First-principles data

formula & symmetry & system & method & remark & result \\
\hline
reaction CNH2* → NH2* + C* on Si-terminated ZrSi2(021) (axes c < a < b) & - & - & optB88-vdW//rev-vdW-DF2 & not checked against measurements & reaction energy (each species adsorbed separately) -1.68 eV \\
gaseous BCl(NMe3) & - & name: chloro(trimethylamine)boron & ωB97M-V without VV10//ωB97X-D3(BJ) & not checked against measurements & mean static electronic polarizability 13.0 Å³ \\
an isolated pair of neutral Ru atoms & - & lowest electronic state found, relative to the separate atoms & scalar-relativistic MP2 & not checked against measurements; less sure, as one determinant describes the pair poorly & interaction energy (0.45 Å apart) 3810.9 eV; interaction energy (1.3 Å apart) 33.68 eV \\
the reaction MoCl5* + Al* → MoCl4* + AlCl* on Mo(110) & - & - & harmonic transition-state theory on RPBE//rev-vdW-DF2 & close to its periodic image, so may depend on the cell's size; only an estimate, as no saddle converged; further bonds break past the saddle & log10 of the forward rate constant in s⁻¹ (200 °C, per site at unit coverages) 7.6; log10 of the forward rate constant in s⁻¹ (300 °C, per site at unit coverages) 8.5; log10 of the forward rate constant in s⁻¹ (400 °C, per site at unit coverages) 9.1; log10 of the backward rate constant in s⁻¹ (300 °C, per site at unit coverages) -4.7 \\
Ru(0001) (clean surface) & - & RuO4 adsorbed on a full inhibitor layer of hexanethiol (bound by HexSH → C6H13S* + ½ H2; 5.7 per nm²), 1.57 nm² supercell & transition-state theory on r2SCAN+rVV10 & not checked against measurements; each molecule is taken to wait as the bound ion; the adsorbed precursor is ionized, so this holds only at about one per cell; with estimated vibrations & Arrhenius activation energy of molecular desorption (250 °C) 1.01 eV; log10 of the prefactor of molecular desorption in s⁻¹ (250 °C) 15.4; log10 of the rate constant of molecular desorption in s⁻¹ (150 °C) 3.4; log10 of the rate constant of molecular desorption in s⁻¹ (250 °C) 5.7; log10 of the rate constant of molecular desorption in s⁻¹ (350 °C) 7.2 \\
cubic PtAl & P2$_{1}$3, no. 198 & Al vacancy (V$_{\mathrm{Al}}$) & DFT-r2SCAN & - & relaxation volume (216-site supercell) -5.0 Å³; distance from the vacant site to the nearest Pt atom 2.58 Å \\
gas-phase reaction Bi(NMe2)3 + NH3 → Bi(NH2)(NMe2)2 + HNMe2 & - & - & ωB97M(2)//PBE0-D3(BJ) & not checked against measurements; the barrier from the reactants' complex may be much higher & activation enthalpy at 298 K (one step, from separated reactants) 58.6 kJ/mol \\
silicon (100) surface, 2×1 dimer reconstruction, with one hydrogen atom on each dimer atom & - & reaction GeH4 → GeH3* + H* (opening one of the surface's Si-Si bonds), 1.18 nm² supercell & ωB97M-V//r2SCAN+rVV10 & not checked against measurements & reaction energy (from the separated reactants to the adsorbed products) -0.37 eV \\